{"formula": "GdMnSc22Te12Se24", "sg": "No. 25", "xc": "r²SCAN+rVV10", "average volume per atom [A^3/atom]": 27}
{"formula": "Fe2AlC", "sg": "P63/mmc", "xc": "DFT-r2SCAN", "E_f [eV per atom]": 0.0}
{"formula": "PdRuSbTe3", "sg": "No. 4", "xc": "r²SCAN+rVV10", "shear modulus μ [GPa]": 55, "E-modulus [GPa]": 141}
{"formula": "CaGe2O5", "sg": "No. 55", "xc": "HSE06 (on a learned potential's structures, which DFT didn't relax again where its forces were small, with any size correction from that potential's own relaxations, and in HSE06's lattice)", "HSE06 migration barrier of interstitial H along the lowest-energy path [eV]": 0.57}
{"formula": "Hf2Ir2SnTe", "sg": "No. 115", "xc": "DFT-HSE06", "calculated Eg^dir [eV]": 1.07}
{"formula": "TlHf9TaO21", "sg": "P-1", "xc": "DFT-r2SCAN", "E_f [eV per atom]": -3.6}
{"formula": "BeZrTe(0001) slab", "sg": "No. 164", "xc": "r²SCAN+rVV10", "surface energy γ [J/m^2]": 0.3}
{"formula": "BaZr4N6(100) slab", "sg": "No. 15", "xc": "DFT-r2SCAN", "remark": "may be polar", "surface energy γ [J/m^2]": 1.8}
{"formula": "Ba2Sr2ZrW3O6N6", "sg": "No. 9", "xc": "DFT-HSE06", "calculated energy gap [eV]": 1.8}
{"formula": "PtMo17S36", "sg": "Amm2", "xc": "HSE06+D3", "calculated energy gap [eV]": 0.6}
{"formula": "Ti7In2Ga2B8(0001) slab", "sg": "No. 187", "xc": "DFT-r2SCAN", "workfunction [eV]": 4.2}
{"formula": "β-gallium sesquioxide(100) slab", "case": "on: cation", "xc": "DFT-r2SCAN", "Ead of H2O on a metal(loid) cation [eV]": -0.65, "Ead of NH3 on a metal(loid) cation [eV]": -0.82, "adsorption energy difference (H2O minus NH3) at a metal or metalloid cation site [eV]": 0.17}
{"formula": "Mg10Ni3O16(111) slab", "sg": "No. 8", "case": "NSP calculation", "xc": "DFT-r2SCAN", "remark": "may be polar", "surface energy γ [J/m^2]": 1.3}
{"formula": "BiCuO2", "sg": "P21/m", "xc": "optB86b-vdW", "E_f [eV per atom]": -1.0}
{"formula": "Bi10Cu11Sb2S23", "sg": "No. 6", "xc": "DFT-r2SCAN", "net magnetic moment μ [Bohr magnetons per atom]": 0.0}
{"formula": "LiCa3MnMo3O16", "sg": "No. 81", "xc": "r²SCAN+rVV10", "average volume per atom [A^3/atom]": 12}
{"formula": "Th2CAs", "sg": "P63/mmc", "xc": "r²SCAN+rVV10", "net magnetic moment μ [Bohr magnetons per atom]": 0.0}
{"formula": "BaGaC3", "sg": "No. 191", "xc": "r²SCAN+rVV10", "compression modulus [GPa]": 103}
{"formula": "YMg3BeB27", "sg": "Cm", "xc": "DFT-r2SCAN", "E_f [eV per atom]": -0.2}
{"formula": "TiGe6NbMoF24", "sg": "No. 1", "xc": "r²SCAN+U+rVV10", "crystallographic density Dx [g cm⁻³]": 3.93, "formation energy ΔEcp relative to the most competing phases [meV per atom]": 18}
{"formula": "BaLuAgTe3", "sg": "No. 63", "xc": "r²SCAN+rVV10", "crystallographic density Dx [g cm⁻³]": 7.10, "formation energy ΔEcp relative to the most competing phases [meV per atom]": -17, "cohesive energy (E_coh) [eV per atom]": 4.34}
{"formula": "Cu2ReCl6", "sg": "No. 148", "xc": "r²SCAN+rVV10", "net magnetic moment μ [Bohr magnetons per atom]": 0.0}
{"formula": "BaTiO2(O2)", "sg": "No. 33", "xc": "DFT-r2SCAN", "net magnetic moment μ [Bohr magnetons per atom]": 0.0}
{"formula": "HfGeSi", "sg": "Cmcm", "xc": "DFT-PBEsol", "net magnetic moment μ [Bohr magnetons per atom]": 0.0}
{"formula": "Nb3Pd2Se2S4", "sg": "No. 160", "case": "NSP calculation", "xc": "DFT-r2SCAN", "average volume per atom [A^3/atom]": 19}
{"formula": "LiBa2BiSe", "sg": "No. 194", "xc": "DFT-r2SCAN", "compression modulus [GPa]": 33}
{"formula": "CeN2", "sg": "C2/c", "xc": "DFT-r2SCAN", "calculated energy gap [eV]": 0.2}
{"formula": "V3B4", "sg": "Immm", "case": "neutral B vacancy", "xc": "r²SCAN with the RPA's correction", "RPA-corrected E_vac (most electronegative element) [eV]": 1.64}
{"formula": "GaAsO4", "sg": "I-4", "xc": "HSE06 with spin-orbit coupling where it matters, over all directions", "me* [m_e]": 0.51}
{"formula": "CsOH (caesium hydroxide)", "sg": "No. 52", "xc": "DFT-HSE06", "calculated energy gap [eV]": 4.1}
{"formula": "Mg3V2O8 (magnesium orthovanadate)", "sg": "No. 64", "xc": "DFT-HSE06", "calculated energy gap [eV]": 5.0, "measured": "optical gap = 3.85 eV (fundamental absorption boundary, optical absorption)"}
{"formula": "MgSc2HfTe6", "sg": "No. 162", "case": "start: HSE06", "xc": "G0W0@HSE06 (with r²SCAN's spin-orbit coupling added)", "smallest direct quasiparticle gap from G0W0 on top of HSE06, including SOC [eV]": 1.93, "G0W0+SOC offset of the lowest direct gap above the band gap (HSE06 starting point) [eV]": 0.76}